Relaxed structures from a DFT study of Hf at the coincidence interface of Mo(110) with bcc Ta(110)

They can include metastable forms and reference structures, such as a clean host or a free molecule. Learned potentials proposed many of the starting structures, and made any amorphous part.

A periodic cell (HfMo54Ta32), relaxed in r2SCAN with the first 17 atoms held:
87
Lattice="8.1857 0 0 -2.7286 7.7175 0 -0.6268 1.2572 22.9193" pbc="T T T"
Ta 3.364 1.287 19.558
Ta 6.138 2.074 19.581
Ta 0.764 3.126 19.567
Ta 3.575 4.18 19.581
Ta -1.836 4.964 19.558
Ta 0.819 6.128 19.581
Ta 3.491 6.987 19.611
Ta -2.021 7.843 19.581
Mo 5.173 5.881 21.932
Mo 1.683 8.348 21.932
Mo 3.439 3.192 22.01
Mo 6.141 3.328 22.01
Mo -0.281 5.822 22.01
Mo 2.494 5.797 21.977
Mo -1.053 8.415 22.01
Mo 4.36 8.436 21.977
Mo 0.693 3.268 22.154
Mo 0.415 0.72 1.307
Mo 3.182 0.692 1.294
Mo 5.888 0.717 1.306
Mo -0.532 3.322 1.292
Mo 2.236 3.292 1.306
Mo 4.955 3.297 1.314
Mo -1.409 5.874 1.31
Mo 1.336 5.854 1.307
Mo 4.058 5.864 1.283
Mo 1.325 2.009 3.515
Mo 4.053 2.012 3.511
Mo 6.784 2.004 3.522
Mo 0.421 4.583 3.52
Mo 3.151 4.577 3.518
Mo 5.872 4.58 3.519
Mo 2.242 7.149 3.513
Mo 4.969 7.149 3.518
Mo -0.497 7.153 3.507
Mo 0.418 0.726 5.746
Mo 5.889 0.742 5.716
Mo 2.232 3.291 5.745
Mo 4.97 3.296 5.743
Mo 1.313 5.844 5.715
Mo -1.4 5.862 5.747
Mo 4.065 5.861 5.747
Mo 3.139 0.726 5.752
Mo -0.494 3.295 5.754
Mo 1.321 2.013 7.984
Mo 4.035 2.047 7.978
Mo 6.789 2.013 7.991
Mo 3.165 4.534 7.986
Mo 0.412 4.578 7.988
Mo 5.884 4.578 7.989
Mo -0.534 7.157 7.968
Hf 2.238 7.152 7.982
Mo 5.017 7.15 7.981
Mo 0.439 0.704 10.207
Mo 3.144 0.722 10.207
Mo 5.897 0.735 10.237
Mo -0.481 3.284 10.195
Mo 2.228 3.293 10.212
Mo 4.971 3.303 10.225
Mo -1.406 5.859 10.204
Mo 1.286 5.856 10.236
Mo 4.045 5.87 10.204
Mo 5.804 4.477 12.448
Ta 6.893 1.945 12.487
Ta 1.414 1.997 12.548
Ta 4.115 2.1 12.495
Ta 0.293 4.562 12.516
Ta 3.052 4.667 12.509
Ta 4.998 7.024 12.515
Ta -0.499 7.138 12.6
Ta 2.199 7.238 12.557
Ta -1.853 5.186 14.946
Ta 3.403 1.09 14.992
Ta 6.068 2.178 15.044
Ta 0.714 3.162 15.04
Ta 0.907 5.982 14.982
Ta 3.555 6.934 15.031
Ta -2.053 8.051 14.982
Ta 3.587 3.971 15.055
Ta 7.549 1.195 17.293
Ta 2.091 2.158 17.3
Ta 4.86 3.115 17.275
Ta -0.579 4.092 17.273
Ta 2.163 5.054 17.301
Ta 4.89 6.021 17.274
Ta -0.596 6.98 17.282
Ta 2.113 7.928 17.288

A slab (HfMo54Ta32), relaxed in r2SCAN with the first 17 atoms held:
87
Lattice="8.1857 0 0 -2.7286 7.7175 0 0 0 35.09" pbc="T T F"
Ta 0.708 0.125 13.314
Ta 3.364 1.287 13.292
Ta 6.138 2.074 13.314
Ta 0.764 3.126 13.301
Ta 3.575 4.18 13.314
Ta 6.35 4.964 13.292
Ta 0.819 6.128 13.314
Ta 3.491 6.987 13.344
Mo 4.412 0.63 15.666
Mo 1.676 0.697 15.743
Mo 7.089 0.718 15.71
Mo 3.439 3.192 15.743
Mo 6.141 3.328 15.743
Mo -0.281 5.822 15.743
Mo 2.494 5.797 15.71
Mo 5.173 5.881 15.666
Mo 0.693 3.268 15.888
Ta 4.87 0.215 6.508
Ta 7.596 1.196 6.509
Ta 2.14 2.146 6.512
Ta 4.861 3.118 6.508
Ta -0.603 4.088 6.508
Ta 2.129 5.037 6.511
Ta 4.852 6.017 6.505
Ta -0.598 6.977 6.508
Ta 0.761 0.217 8.708
Ta 3.489 1.193 8.712
Ta 6.221 2.144 8.707
Ta 0.768 3.118 8.717
Ta 3.501 4.091 8.711
Ta 6.233 5.042 8.707
Ta 0.776 6.019 8.709
Ta 3.497 6.976 8.706
Ta 4.849 0.234 11.011
Ta 7.581 1.182 11.013
Ta 2.121 2.161 11.031
Ta 4.866 3.119 11.015
Ta -0.585 4.076 11.019
Ta 2.135 5.059 11.021
Ta 4.872 6.006 11.005
Ta -0.598 6.973 11.014
Mo 2.559 1.949 17.942
Mo 3.433 7.119 17.941
Mo -0.208 1.977 17.964
Mo 5.265 1.972 17.96
Mo 1.611 4.548 17.959
Mo -1.161 4.578 17.958
Mo 4.327 4.554 17.973
Mo -2.036 7.133 17.968
Mo 0.712 7.108 17.964
Mo 1.61 0.682 20.174
Mo 4.339 0.691 20.174
Mo 7.067 0.692 20.188
Mo 0.709 3.258 20.175
Mo 3.437 3.268 20.174
Mo 6.162 3.262 20.178
Mo -0.205 5.834 20.176
Mo 2.52 5.838 20.187
Mo 5.246 5.837 20.184
Mo -0.208 1.978 22.407
Mo 2.522 1.977 22.435
Mo 5.254 1.975 22.413
Mo -1.114 4.548 22.41
Mo 1.609 4.55 22.408
Mo 4.342 4.546 22.399
Mo -2.022 7.122 22.399
Mo 0.706 7.121 22.414
Mo 3.431 7.122 22.407
Mo 1.63 0.709 24.606
Mo 7.085 0.698 24.63
Mo 3.423 3.239 24.607
Mo 6.145 3.252 24.649
Mo 2.521 5.817 24.63
Mo 5.264 5.827 24.635
Mo 4.36 0.677 24.655
Mo 0.67 3.286 24.688
Mo -0.203 5.856 24.651
Mo 2.53 1.972 26.734
Mo -0.199 1.907 26.79
Mo 5.268 1.97 26.798
Mo 1.683 4.564 26.787
Mo 4.292 4.561 26.82
Mo 0.711 7.109 26.797
Mo -2.057 7.166 26.819
Mo 3.399 7.144 26.878
Hf -1.118 4.55 27.159
Mo 4.945 6.051 28.615

A slab (HfMo54Ta32), relaxed in r2SCAN with the first 17 atoms held:
87
Lattice="8.1857 0 0 -2.7286 7.7175 0 0 0 35.09" pbc="T T F"
Ta 0.708 0.125 13.314
Ta 3.364 1.287 13.292
Ta 6.138 2.074 13.314
Ta 0.764 3.126 13.301
Ta 3.575 4.18 13.314
Ta 6.35 4.964 13.292
Ta 0.819 6.128 13.314
Ta 3.491 6.987 13.344
Mo 4.412 0.63 15.666
Mo 1.676 0.697 15.743
Mo 7.089 0.718 15.71
Mo 3.439 3.192 15.743
Mo 6.141 3.328 15.743
Mo -0.281 5.822 15.743
Mo 2.494 5.797 15.71
Mo 5.173 5.881 15.666
Mo 0.693 3.268 15.888
Ta 4.87 0.215 6.508
Ta 7.596 1.195 6.509
Ta 2.141 2.145 6.512
Ta 4.862 3.117 6.508
Ta -0.602 4.087 6.508
Ta 2.13 5.036 6.511
Ta 4.853 6.016 6.505
Ta -0.597 6.976 6.507
Ta 0.762 0.216 8.708
Ta 3.49 1.192 8.712
Ta 6.222 2.143 8.707
Ta 0.769 3.117 8.717
Ta 3.501 4.09 8.711
Ta 6.233 5.041 8.707
Ta 0.776 6.018 8.709
Ta 3.498 6.975 8.706
Ta 4.85 0.234 11.01
Ta 7.581 1.182 11.013
Ta 2.122 2.161 11.031
Ta 4.867 3.118 11.015
Ta -0.584 4.075 11.019
Ta 2.135 5.059 11.021
Ta 4.873 6.005 11.005
Ta -0.598 6.973 11.014
Mo 2.556 1.947 17.947
Mo 3.429 7.119 17.946
Mo -0.21 1.975 17.958
Mo 5.261 1.973 17.959
Mo 1.607 4.547 17.96
Mo -1.165 4.577 17.957
Mo 4.321 4.554 17.966
Mo -2.041 7.132 17.966
Mo 0.706 7.107 17.966
Mo 1.602 0.683 20.171
Mo 4.332 0.687 20.183
Mo 7.06 0.691 20.186
Mo 0.7 3.259 20.179
Mo 3.431 3.266 20.173
Mo 6.153 3.26 20.168
Mo -0.211 5.837 20.177
Mo 2.515 5.835 20.184
Mo 5.24 5.836 20.186
Mo -0.217 1.976 22.407
Mo 2.512 1.974 22.43
Mo 5.245 1.972 22.412
Mo -1.122 4.548 22.416
Mo 4.33 4.545 22.403
Mo 1.604 4.553 22.404
Mo -2.032 7.126 22.4
Mo 0.697 7.119 22.407
Mo 3.422 7.117 22.405
Mo 1.637 0.695 24.641
Mo 7.069 0.704 24.631
Mo 6.147 3.248 24.636
Mo 0.672 3.273 24.642
Mo 3.415 3.252 24.61
Mo -0.218 5.833 24.64
Mo 5.237 5.832 24.609
Mo 4.361 0.685 24.653
Mo 2.487 5.838 24.672
Mo 2.491 2.045 26.723
Mo 5.28 1.932 26.792
Mo -0.253 2 26.811
Mo 1.614 4.495 26.808
Mo 4.346 4.538 26.796
Mo -2.086 7.135 26.79
Mo -1.104 4.531 26.873
Mo 3.524 7.107 26.883
Hf 0.711 7.114 27.108
Mo 5.397 5.733 28.588

A slab (HfMo54Ta32), relaxed in r2SCAN with the first 17 atoms held:
87
Lattice="8.1857 0 0 -2.7286 7.7175 0 0 0 35.09" pbc="T T F"
Ta 0.708 0.125 13.314
Ta 3.364 1.287 13.292
Ta 6.138 2.074 13.314
Ta 0.764 3.126 13.301
Ta 3.575 4.18 13.314
Ta 6.35 4.964 13.292
Ta 0.819 6.128 13.314
Ta 3.491 6.987 13.344
Mo 4.412 0.63 15.666
Mo 1.676 0.697 15.743
Mo 7.089 0.718 15.71
Mo 3.439 3.192 15.743
Mo 6.141 3.328 15.743
Mo -0.281 5.822 15.743
Mo 2.494 5.797 15.71
Mo 5.173 5.881 15.666
Mo 0.693 3.268 15.888
Ta 4.871 0.214 6.511
Ta 7.597 1.195 6.511
Ta 2.141 2.145 6.515
Ta 4.862 3.117 6.511
Ta -0.602 4.087 6.51
Ta 2.131 5.036 6.513
Ta 4.853 6.016 6.508
Ta -0.596 6.976 6.51
Ta 0.762 0.216 8.711
Ta 3.49 1.192 8.714
Ta 6.222 2.143 8.71
Ta 0.769 3.117 8.719
Ta 3.502 4.09 8.713
Ta 6.233 5.041 8.71
Ta 0.777 6.018 8.711
Ta 3.498 6.975 8.708
Ta 4.85 0.234 11.011
Ta 7.582 1.181 11.014
Ta 2.122 2.16 11.032
Ta 4.867 3.118 11.017
Ta -0.584 4.075 11.02
Ta 2.135 5.059 11.023
Ta 4.873 6.005 11.007
Ta -0.597 6.972 11.015
Mo 2.56 1.95 17.948
Mo 3.433 7.122 17.943
Mo -0.207 1.979 17.965
Mo 5.264 1.976 17.961
Mo 1.611 4.55 17.961
Mo -1.162 4.581 17.956
Mo 4.327 4.556 17.969
Mo -2.036 7.136 17.964
Mo 0.71 7.111 17.965
Mo 1.609 0.689 20.171
Mo 4.342 0.694 20.174
Mo 7.069 0.696 20.184
Mo 0.707 3.264 20.17
Mo 3.435 3.273 20.171
Mo 6.16 3.265 20.177
Mo -0.205 5.84 20.174
Mo 2.522 5.841 20.184
Mo 5.244 5.843 20.184
Mo -0.207 1.979 22.412
Mo 2.523 1.982 22.419
Mo 5.249 1.985 22.41
Mo -1.112 4.553 22.406
Mo 1.615 4.557 22.412
Mo 4.342 4.554 22.405
Mo -2.024 7.126 22.405
Mo 0.702 7.129 22.409
Mo 3.427 7.131 22.405
Mo 1.623 0.711 24.639
Mo 7.073 0.714 24.636
Mo 3.424 3.256 24.64
Mo 6.16 3.257 24.636
Mo 2.508 5.833 24.636
Mo 5.249 5.844 24.604
Mo -0.194 5.85 24.637
Mo 4.358 0.686 24.661
Mo 0.688 3.281 24.661
Mo 2.525 1.983 26.745
Mo -0.239 2.006 26.801
Mo 5.283 1.964 26.806
Mo 4.33 4.534 26.78
Mo -1.138 4.573 26.849
Mo 1.586 4.583 26.801
Mo 0.73 7.105 26.806
Mo -2.011 7.153 26.779
Mo 3.452 7.116 26.852
Hf 5.242 5.854 28.814

A slab (HfMo55Ta32), relaxed in r2SCAN with the first 17 atoms held:
88
Lattice="8.1857 0 0 -2.7286 7.7175 0 0 0 35.09" pbc="T T F"
Ta 0.708 0.125 13.314
Ta 3.364 1.287 13.292
Ta 6.138 2.074 13.314
Ta 0.764 3.126 13.301
Ta 3.575 4.18 13.314
Ta 6.35 4.964 13.292
Ta 0.819 6.128 13.314
Ta 3.491 6.987 13.344
Mo 4.412 0.63 15.666
Mo 1.676 0.697 15.743
Mo 7.089 0.718 15.71
Mo 3.439 3.192 15.743
Mo 6.141 3.328 15.743
Mo -0.281 5.822 15.743
Mo 2.494 5.797 15.71
Mo 5.173 5.881 15.666
Mo 0.693 3.268 15.888
Hf 3.513 4.106 4.513
Ta 7.574 1.222 6.448
Ta -0.562 6.97 6.447
Ta 4.885 0.215 6.451
Ta 2.143 2.161 6.456
Ta -0.609 4.102 6.456
Ta 4.861 6.021 6.453
Ta 4.918 3.074 6.56
Ta 2.073 5.082 6.562
Ta 0.766 0.223 8.661
Ta 3.484 1.185 8.704
Ta 6.23 2.145 8.729
Ta 0.759 3.108 8.709
Ta 6.243 5.061 8.701
Ta 0.772 6.028 8.729
Ta 3.514 6.993 8.698
Ta 3.502 4.095 8.768
Ta 4.851 0.235 11.012
Ta 7.591 1.175 11.004
Ta 2.123 2.169 11.03
Ta 4.862 3.121 11.021
Ta -0.585 4.078 11.014
Ta 2.139 5.062 11.027
Ta 4.874 6.007 11.007
Ta -0.606 6.984 11.006
Mo 2.557 1.944 17.945
Mo 3.429 7.116 17.945
Mo -0.212 1.974 17.962
Mo 5.261 1.969 17.958
Mo 1.607 4.544 17.959
Mo -1.165 4.575 17.957
Mo 4.324 4.55 17.971
Mo -2.04 7.129 17.966
Mo 0.707 7.104 17.963
Mo 1.602 0.677 20.17
Mo 4.334 0.684 20.181
Mo 7.063 0.685 20.183
Mo 0.703 3.252 20.176
Mo 3.429 3.263 20.17
Mo 6.153 3.254 20.176
Mo -0.212 5.83 20.174
Mo 2.516 5.83 20.183
Mo 5.238 5.832 20.183
Mo -0.22 1.97 22.407
Mo 2.515 1.967 22.434
Mo 5.245 1.965 22.406
Mo -1.124 4.541 22.41
Mo 1.6 4.545 22.407
Mo 4.331 4.536 22.402
Mo -2.03 7.116 22.402
Mo 0.699 7.112 22.405
Mo 3.423 7.113 22.409
Mo 1.618 0.701 24.623
Mo 7.069 0.693 24.647
Mo 3.409 3.232 24.623
Mo 6.143 3.243 24.645
Mo -0.21 5.838 24.647
Mo 2.505 5.811 24.647
Mo 5.24 5.827 24.623
Mo 4.356 0.664 24.658
Mo 0.671 3.269 24.658
Mo 2.514 1.964 26.719
Mo 5.274 1.939 26.8
Mo -0.249 1.994 26.796
Mo 4.329 4.534 26.801
Mo 1.568 4.559 26.797
Mo -2.035 7.117 26.803
Mo 0.727 7.089 26.8
Mo -1.146 4.554 26.889
Mo 3.44 7.097 26.891
Mo 5.239 5.825 28.588

A slab (HfMo54Ta32), relaxed in r2SCAN with the first 17 atoms held:
87
Lattice="8.1857 0 0 -2.7286 7.7175 0 0 0 35.09" pbc="T T F"
Ta 0.708 0.125 13.314
Ta 3.364 1.287 13.292
Ta 6.138 2.074 13.314
Ta 0.764 3.126 13.301
Ta 3.575 4.18 13.314
Ta 6.35 4.964 13.292
Ta 0.819 6.128 13.314
Ta 3.491 6.987 13.344
Mo 4.412 0.63 15.666
Mo 1.676 0.697 15.743
Mo 7.089 0.718 15.71
Mo 3.439 3.192 15.743
Mo 6.141 3.328 15.743
Mo -0.281 5.822 15.743
Mo 2.494 5.797 15.71
Mo 5.173 5.881 15.666
Mo 0.693 3.268 15.888
Ta 4.87 0.215 6.508
Ta 7.596 1.196 6.508
Ta 2.14 2.146 6.511
Ta 4.862 3.118 6.508
Ta -0.603 4.088 6.508
Ta 2.13 5.037 6.511
Ta 4.852 6.017 6.505
Ta -0.597 6.977 6.507
Ta 0.762 0.217 8.708
Ta 3.49 1.193 8.712
Ta 6.221 2.144 8.707
Ta 0.769 3.118 8.717
Ta 3.501 4.091 8.711
Ta 6.233 5.042 8.707
Ta 0.776 6.018 8.709
Ta 3.498 6.976 8.706
Ta 4.849 0.234 11.01
Ta 7.581 1.182 11.013
Ta 2.122 2.161 11.031
Ta 4.866 3.118 11.015
Ta -0.585 4.075 11.018
Ta 2.135 5.059 11.021
Ta 4.873 6.005 11.005
Ta -0.598 6.973 11.014
Mo 2.557 1.949 17.948
Mo 3.432 7.121 17.947
Mo -0.209 1.977 17.965
Mo 5.263 1.974 17.959
Mo 1.61 4.548 17.956
Mo -1.161 4.577 17.959
Mo 4.325 4.556 17.972
Mo -2.037 7.133 17.964
Mo 0.712 7.108 17.963
Mo 1.61 0.681 20.168
Mo 4.334 0.694 20.181
Mo 7.067 0.692 20.183
Mo 0.706 3.258 20.184
Mo 3.429 3.272 20.174
Mo 6.153 3.263 20.176
Mo -0.205 5.835 20.177
Mo 2.52 5.837 20.191
Mo 5.247 5.836 20.183
Mo -0.197 1.996 22.384
Mo 2.522 1.984 22.437
Mo 5.239 1.983 22.41
Mo 4.333 4.544 22.404
Mo -1.115 4.551 22.412
Mo 1.605 4.555 22.418
Mo -2.014 7.117 22.404
Mo 0.701 7.117 22.405
Mo 3.417 7.104 22.383
Mo 1.67 0.71 24.64
Mo 3.408 3.255 24.648
Mo 5.261 5.784 24.644
Mo 4.31 0.679 24.674
Hf 7.072 0.689 24.66
Mo 0.674 3.283 24.684
Mo 6.133 3.299 24.667
Mo -0.197 5.841 24.67
Mo 2.503 5.818 24.668
Mo 2.526 2 26.761
Mo 5.271 1.964 26.831
Mo 1.577 4.59 26.838
Mo 4.341 4.557 26.846
Mo -2.014 7.137 26.822
Mo 0.736 7.098 26.848
Mo -0.213 2.06 26.879
Mo -1.122 4.564 26.936
Mo 3.402 7.091 26.963
Mo 5.256 5.876 28.615
